First-principles data

clean (111) facet of Cu, reaction C8H18O3P* → C8H17* + HO3P* at a full inhibitor layer of octylphosphonic acid (bound by OctPO3H2 → PC8H18O3* + ½ H2; 5.4 per nm²), 1.48 nm² of surface per supercell by RPBE//r2SCAN+rVV10 (remark: r2SCAN+rVV10 missed its lab check on layers' densities and losses; a higher saddle may lie on the way; a surface atom is also pulled from its site; an unconfirmed saddle; other bonds change too) => activation barrier 2.45 eV
clean (100) surface of TiN, reaction Mo(cht)(CO)3 → Mo(cht)(CO)2* + CO* (and then CO leaves to the gas; Mo(cht)(CO)3 = tricarbonyl(cycloheptatriene)molybdenum) at a full inhibitor layer of acetylacetone (enol) (bound by Hacac → C5H7O2* + ½ H2; 3.4 per nm²), less one molecule per cell,, lateral cell area 1.78 nm², under 10 Pa of gas by transition-state theory on optB88-vdW//r2SCAN+rVV10 (remark: not checked against measurements; a spectator ligand has slipped on or left its metal; with estimated vibrations) => Arrhenius activation energy of the reaction from the adsorbed state (250 °C) 1.24 eV, log10 of the rate constant of the reaction from the adsorbed state in s⁻¹ (250 °C) 1.2, log10 of the reverse rate constant in s⁻¹ (250 °C) 6.9, Arrhenius activation energy of desorption of the gaseous product (250 °C) 0.93 eV, log10 of the rate constant of desorption of the gaseous product in s⁻¹ (250 °C) 6.9, log10 of the reaction probability per collision (250 °C) -12.5
amorphous HfO₂ with 6.7 OH/nm², reaction Hf(NMe2)4 → HfC8H24N4(H)* (in which the surface's O-H bond parts, with what it took from the surface in brackets; Hf(NMe2)4 = tetrakis(dimethylamido)hafnium) at a full inhibitor layer of dichlorodimethylsilane (bound by SiMe2Cl2 + H* → SiC2H6Cl* + HCl; 3.3 per nm²), lateral cell area 1.19 nm², under 10 Pa of gas by transition-state theory on optB88-vdW//r2SCAN+rVV10 (remark: not checked against measurements; one patch of a glass that a learned potential made; with estimated vibrations) => log10 of the rate constant of the reaction from the adsorbed state in s⁻¹ (250 °C) 2.4
clean (110) facet of W, reaction C4H10N* + H2O → BuNH2 + OH* at a full inhibitor layer of butylamine (bound by BuNH2 → C4H10N* + ½ H2; 6.1 per nm²), 1.48 nm² of surface per supercell by rev-vdW-DF2//r2SCAN+rVV10 (remark: r2SCAN+rVV10 missed its lab check on layers' densities and losses) => activation barrier (from the adsorbed state) 0.69 eV, transition-state energy (relative to the separated reactants) 0.59 eV, reaction energy (from the separated reactants to the separated products) 0.18 eV
clean (0001) facet of Ru, reaction C3H8N* + H2O → NMe3 + OH* at a full inhibitor layer of trimethylamine (bound by NMe3 → C3H8N* + ½ H2; 3.2 per nm²), lateral cell area 1.57 nm², under 10 Pa of gas by transition-state theory on rev-vdW-DF2//r2SCAN+rVV10 (remark: r2SCAN+rVV10 missed its lab check on layers' densities and losses; includes a rearrangement of the surface; the loss may only thin the layer) => log10 of the net rate per site in s⁻¹, ignoring competing reactions (150 °C) -4.1, log10 of the net rate per site in s⁻¹, ignoring competing reactions (250 °C) -3.1, log10 of the net rate per site in s⁻¹, ignoring competing reactions (350 °C) -2.3, log10 of the net rate per site in s⁻¹, ignoring competing reactions (450 °C) -1.8
OCH₃-functionalized α-cristobalite SiO₂(101) (4.9 groups nm⁻²), reaction MoOCl4 → MoOCl4* (with its Mo=O added across a bond of the surface's Si, which opens), 1.63 nm² of surface per supercell by r2SCAN+rVV10 => length of the new Mo-O bond in the product 1.84 Å, length of the new O-Si bond in the product 1.64 Å